DFT results

HSE06 on r2SCAN geometries gives an O atom (bonded to 3 In and 1 Ga; 3.25 Å from the defect) at interstitial H (charge -1; as a hydroxyl; nearest metals In at 2.6 Å, In at 2.8 Å, In at 2.8 Å, In at 2.8 Å and Ga at 2.8 Å) in amorphous InGaO_x (In/Ga = 2/1) (remark: such values missed their lab check; a learned potential made the glass; metals trap two of the electrons, and in HSE06 such forms are almost never as stable as charge +1; includes a lasting rearrangement of the glass) a ¹⁷O quadrupole coupling C_Q (eQV_zz/h) of -2.06 MHz.
HSE06 on r2SCAN geometries predicts that an O atom (bonded to 2 In and 2 Zn; 1.75 Å from the defect) at interstitial H (charge -1; as a hydroxyl; nearest metals Zn at 2.5 Å, In at 2.5 Å, Zn at 2.6 Å, In at 2.7 Å and Zn at 2.7 Å) in amorphous InZnO_x (In/Zn = 1/3) (remark: such values missed their lab check; a learned potential made the glass; it may ionize in a larger cell; metals trap two of the electrons, and in HSE06 such forms are almost never as stable as charge +1) has a ¹⁷O quadrupole coupling C_Q (eQV_zz/h) of 2.36 MHz.
r²SCAN gives an O atom (bonded to 2 In and 2 Ga at 1.89 to 2.31 Å) in amorphous oxide with a metal composition of In:Ga:Zn = 3:2:1 (pristine structure from quench run 6) (remark: such values missed their lab check; a learned potential made the glass) a ¹⁷O quadrupole coupling C_Q (eQV_zz/h) of 2.38 MHz and an asymmetry parameter of the nuclear quadrupole interaction of 0.28.
LAK on r2SCAN geometries predicts that an O atom (bonded to 3 Ga; 2.93 Å from the defect) at interstitial H (charge -1; as H on metal; nearest metals Ga at 1.5 Å, In at 2.5 Å, Ga at 2.8 Å, Ga at 2.9 Å and Ga at 3.2 Å) in amorphous InGaO_x (In/Ga = 1/5) (remark: such values missed their lab check; a learned potential made the glass; usually not the lowest form at this charge) has a ¹⁷O quadrupole coupling C_Q (eQV_zz/h) of 3.90 MHz.